Calculated properties

rhombohedral Ag3FSe (space group R3); SevenNet-0 (machine-learned potential) (remark: without LO-TO splitting); highest optical phonon frequency at Γ 199 1/cm
trigonal CdHgMgTe3 (space group P3m1); PET-OMat-S (machine-learned potential); E_f -0.5 eV atom⁻¹